Simulation summary

* antifluorite K$_{2}$O: DFT-HSE06 lattice constant a 6.396 Å, density 2.391 g/cm3, average distance from each atom to its closest neighbor 2.769 Å, average bond length from K to its 4 closest atoms 2.769 Å; vs experimental value: a = 6.436 Å (anti-fluorite, 298 K), density = 2.32 g/cm³ (CaF2 type)
* Li2BaSrSb2 (P-3m1), (11-20) surface, 4.8 Å film: DFT-HSE06 average distance from each atom to its closest neighbor 2.893 Å, film thickness measured between the outermost atomic centers 2.798 Å, minimum atomic pair distance r$_{min}$ 2.729 Å
* Ga$_{2}$TeS (P-3m1), isolated sheet, 2 layers: TM conduction band minimum below the vacuum level 4.4 eV
* CaIr$_{2}$Sn$_{2}$ (P4/nmm), neutral Sn-on-Ir antisite defect (5-fold site), 30-atom cell: DFT-r2SCAN average DOS within approximately ±0.4 eV of the Fermi level 0.377 states/eV per atom
* Nb$_{3}$CoRu$_{2}$Si$_{3}$ (Amm2): DFT-PBEsol average DOS within approximately ±0.4 eV of the Fermi level 0.749 states/eV per atom
* NaBaTa$_{2}$O$_{6}$ (Cmmm), neutral missing Ta atom, 30-atom cell: DFT-r2SCAN average DOS within approximately ±0.4 eV of the Fermi level 0.599 states/eV per atom
* Cd$_{3}$O$_{2}$S (Cc): DFT-PBEsol lowest ω$_{opt}$(Γ) (< 0 if imaginary) 39.98 cm^-1
* Au$_{2}$Ag$_{3}$ (I4/mmm), Pt on the Ag site (next to 4 Ag and 8 Au), 1 in 15: DFT-HSE06 (remark: doubtful: it includes the strain energy of another functional's geometry) substitutional energy 0.1 eV
* Mn$_{2}$FeGaC (P2/m), Ge on the C site, 1 in 6: DFT-r2SCAN substitutional energy 2.5 eV
* Pd$_{7}$InGe$_{2}$ (Fmmm), Si on the Ge site, 1 in 6: PET-MAD-S 1.6 (machine-learned potential) substitutional energy -0.6 eV
* HfTe$_{2}$Cl$_{2}$ (C2/m): rev-vdW-DF2 volume per atom 27 Å^3/atom
* ilmenite-type CuVO$_{3}$ (R-3), Ag on the vanadium site, 1 in 8: DFT-HSE06 (remark: doubtful: the run may have ended in a false, metastable or unconverged electronic or spin state) calculated largest gap near E$_{F}$ 0.353 eV, calculated HOMO-LUMO energy gap ΔE$_{HL}$ 0.000 eV, total spin moment m$_{s}$ of the cell 2 μB, largest local magnetic moment (spin contribution) 0.732 μB
* Hf$_{2}$CoN$_{2}$(001) (I4/mmm), 11.6 Å film: DFT-PBEsol E$_{vac}$ − E$_{F}$ 2.9 eV
* MgSiO$_{3}$ post-perovskite, Cr on the Mg site, 1 in 12: r2SCAN+rVV10 total spin moment m$_{s}$ of the cell 4 μB, largest local magnetic moment (spin contribution) 3.107 μB
* Au$_{8}$CuIn$_{2}$(001) (Immm), 11.8 Å film: DFT-PBEsol specific surface energy 1.0 J/m2
* Sr$_{2}$Zn$_{3}$(110) (Cmce), 9.9 Å film: DFT (LDA) average DOS within approximately ±0.2 eV of the Fermi level 0.685 states/eV per atom
* Sr$_{3}$TiAl$_{2}$O$_{9}$ (P-3m1), neutral missing O atom (next to 2 Al), 45-atom cell: DFT-r2SCAN average nearest-neighbor outward relaxation at the defect site 0.220 Å, largest displacement magnitude among host-lattice atoms 0.221 Å
* Ti5Te4 (I4/m), (110) surface, 7.1 Å film: DFT-r2SCAN average distance from each atom to its closest neighbor 2.710 Å, film thickness measured between the outermost atomic centers 4.866 Å, minimum atomic pair distance r$_{min}$ 2.651 Å
* BaIrO$_{5}$ (P-1): DFT-PBEsol lowest ω$_{opt}$(Γ) (< 0 if imaginary) 59.89 cm^-1
* Sc6HfTi3N8 (Cm): GAM (remark: doubtful: it includes the strain energy of another functional's geometry) E$_{mix}$ (ref. Sc$_{3}$Hf$_{2}$N$_{4}$ and Sc$_{3}$Ti$_{2}$N$_{4}$, both R-3m) 2.389 meV/atom
* TaZn$_{3}$ (P6$_{3}$/mmc), Nb on the Ta site (site 2 of 2), 1 in 12: WC average DOS within approximately ±0.4 eV of the Fermi level 0.353 states/eV per atom
* RbKCd$_{2}$As$_{2}$(11-20) (P-3m1), 11.3 Å film: DFT-HSE06 average distance from each atom to its closest neighbor 2.861 Å, film thickness measured between the outermost atomic centers 9.671 Å, minimum atomic pair distance r$_{min}$ 2.485 Å
* Ta$_{3}$NbO$_{6}$ (P-1): SevenNet-l3i5+D3(BJ) (machine-learned potential) volume per atom 14 Å^3/atom
* SrMnSi, (100)-oriented film, about 10 Å thick (on the ordered crystal's own axes), with Ca for the outermost Sr: PBEsol+DMFT maximum long-time d-shell magnetic moment in the paramagnetic phase 2.453 μB, largest unscreened (instantaneous) d-shell local moment 2.852 μB